Calculated properties

1. the gas-phase reaction Ta(NEt)Br3 → Ta(NEt)Br2 + Br: PBE0-D3(BJ) Ta-Br distance to the leaving ligand in the reactant 2.432 Å, total Wiberg-Mayer bond order to the leaving ligand 0.99, relaxed force constant of the bond that breaks 226 N/m, Bader charge on the leaving ligand in the reactant -0.54 e, electronic dissociation energy to unrelaxed fragments 450 kJ/mol